First-principles data

NbSe$_{2}$ in P6$_{3}$/mmc, no. 194, Pt$_{\mathrm{Nb}}$ (site 2 of 2), substituted fraction x = 1/16 | r2SCAN+D3(BJ) (remark: doubtful: the cells may differ in a second way, such as a distortion that only some of them made, so their differences needn't come from the stated change) | energy of substitution: 2.37 eV
Mg$_{2}$Sr$_{3}$ in P4/mbm, no. 127, Ba$_{\mathrm{Sr}}$ (4-fold site), substituted fraction x = 1/18 | r2SCAN | energy of substitution: 0.05 eV
Pt$_{5}$Se$_{9}$Te in P1, no. 1, Nb$_{\mathrm{Pt}}$ (site 5 of 5), substituted fraction x = 1/10 | r2SCAN (remark: doubtful: it includes the strain energy of another functional's geometry) | energy of substitution: -0.59 eV
CsCl-type CoSi in Pm-3m, Cd substituting for Co, 1 in 16 | PBEsol | energy of substitution: 4.66 eV